DFT results

formula & symmetry & case & functional & max. atomic spin moment m_s [μB] \\
\hline
C8H20AsLiO4 & No. 15 & under 3 GPa & LC-ωPBE & 0.762 \\